Within r²SCAN, EuZnIO6 in P312 is found to have an other spins edge below the valence band top of 0.19 eV and an other spins edge above the conduction band bottom of 2.68 eV. Cs$_{2}$NaUOF$_{5}$ in I4mm, tetragonal was studied in r2SCAN+U, where its other spins edge below the valence band top equals 2.63 eV and its other spins edge above the conduction band bottom equals 0.63 eV. Ca3Ti2Si4O14 in C2/c was studied in r2SCAN+U, where its other spins edge below the valence band top equals 2.76 eV and its other spins edge above the conduction band bottom equals 0.59 eV. CoPa$_{2}$S$_{6}$ (cobalt protactinium sulfide) in P2$_{1}$/c, monoclinic was studied in r²SCAN, where its other spins edge below the valence band top equals 0.05 eV and its other spins edge above the conduction band bottom equals 0.20 eV. Within r²SCAN, fluorite EuF$_{2}$ is found to have an other spins edge below the valence band top of 7.17 eV and an other spins edge above the conduction band bottom of 0.52 eV. Br2 Eu1 O2 Sr1 V1 in I4mm, no. 107 was studied in r2SCAN+U, where its other spins edge below the valence band top equals 0.34 eV and its other spins edge above the conduction band bottom equals 0.24 eV. Within r2SCAN+U, CsCrF$_{6}$ (cesium chromium fluoride) in R$\bar{3}$m, rhombohedral is found to have an other spins edge below the valence band top of 1.36 eV and an other spins edge above the conduction band bottom of 0.87 eV. Ra$_{2}$PtPuO$_{6}$ (radium platinum plutonium oxide) in Fm$\bar{3}$m, cubic was studied in r2SCAN+U, where its other spins edge below the valence band top equals 0.28 eV and its other spins edge above the conduction band bottom equals 0.90 eV.